bixbyite Sc2O3, scandium vacancy, Sc site type: 6 × O at mean 2.12 Å, spin polarization 0 μB at q = -1 and 1 μB at q = -2, metastable minimum used for q = -2
functional: HSE06
remark: one charge is never the lowest (negative U); a lower electronic state was found; the carrier changes its orbital on the way; one vibration describes it poorly; from an extrapolated curve; such barriers missed their lab check, and real ones can be far lower
electron capture barrier E_b (classical, CCD, initial charge state q = -1): 0.04 eV

a-Ga-Zn-O (cation ratio Ga:Zn = 5:1), Ga atom (neighbours O at 1.81, 1.87, 1.90 and 1.97 Å; H at 1.78 Å; nearest metal Ga at 2.66 Å; 1.78 Å from the defect) at an O vacancy holding one H (charge 0; as H on metal; the missing O was bonded to 3 Ga; nearest metals Ga at 1.6 Å, Ga at 1.7 Å, Ga at 2.3 Å, Ga at 3.3 Å and Ga at 3.4 Å)
functional: r2SCAN
remark: not checked against measurements; a learned potential made the glass; this method's Ga and In couplings were 30 to 70% too small in two measured radicals; the isotropic part lacks core polarization; this form is never the stable one in HSE06
⁶⁹Ga Fermi-contact hyperfine constant: 274 MHz
principal value of A(⁶⁹Ga) with the smallest magnitude: 248 MHz
⁶⁹Ga hyperfine coupling A_yy (intermediate-magnitude principal value): 252 MHz
principal ⁶⁹Ga hyperfine coupling constant of largest magnitude: 322 MHz